Calculated properties

Q: What does r2SCAN give for FeCoP (space group Pnma)?
A: The elastic tensor component C11 is 222 GPa, the elastic tensor component C12 is 120 GPa, the elastic tensor component C13 is 139 GPa, the elastic tensor component C22 is 335 GPa, the elastic tensor component C23 is 152 GPa and the elastic tensor component C33 is 426 GPa.

Task: estimate the r2SCAN result for YHfPd₄Al₂ (space group P6̄m2).
Answer: elastic tensor component C11 205 GPa, elastic tensor component C12 115 GPa, elastic tensor component C13 93.7 GPa, elastic tensor component C33 187 GPa and elastic tensor component C44 40.5 GPa